formula  system  method  remark  ¹⁷O quadrupolar coupling constant C_Q [MHz]
low-density amorphous structure of InGaZnO4 at 5.24 grams per cubic centimetre  O atom (bonded to 1 In and 2 Zn; 2.64 Å from the defect) at interstitial H (charge -1; as H on metal; nearest metals In at 1.9 Å, In at 2.1 Å, Ga at 3.1 Å, Zn at 3.3 Å and Zn at 3.5 Å)  HSE06 on r2SCAN geometries  such values missed their lab check; a learned potential made the glass; usually not the lowest form at this charge  5.17